compound & symmetry & theory & result \\
\hline
Zr2NbTiSi4 & Pm, no. 6 & MS-B86bl & formation energy -0.76 eV per atom \\
Sc2Cu3In2 & R-3m, no. 166 & HSE06 hybrid DFT & density of states within about 0.2 eV of the Fermi level 0.491 states/eV per atom \\